DFT (PBEsol) gives Ag3Au3InSn (P-6m2) (1 + 1 superlattice) a ΔHf of -0.09 eV/atom.

MACE-MPA-0 (machine-learned potential) predicts that ZnCdO2 (Cm, no. 8) has a ΔHf of -1.33 eV/atom.

PBE+D3(BJ) predicts that a 2D form of InGaSSe has a ΔHf of -0.52 eV/atom.

DFT (PBEsol) gives AgCuSn (I4/mmm) a ΔHf of 0.01 eV/atom.